Computed values

1. scheelite-type EuWO4: HSE06 E_form -2.65 eV per atom
2. Cr3Si-type Mo3Si: MS2 G (polycrystalline average) 141 GPa, tensile modulus (isotropic) 359 GPa, isotropic Poisson ratio ν 0.276, elastic tensor component C11 506 GPa, elastic tensor component C12 148 GPa, elastic tensor component C13 148 GPa [experiment: Young's modulus = 294.2 GPa (293 K), C11 = 505 GPa (single crystal, nanoindentation)]
3. ZnMn2O4 [No. 141]: r2SCAN+D3 local spin moment on Mn 3.23 μ_B
4. CsMnBr3 [No. 194]: PBE0 calculated energy band gap 5.48 eV